Simulation summary

Task: estimate the hybrid DFT (HSE06) result for Ni migration by the interstitial mechanism in LiTaO3 [R3c] (rhombohedral, charge +2, unpaired electrons: 2).
Answer: migration energy in the (0 0 1) plane 1.94 eV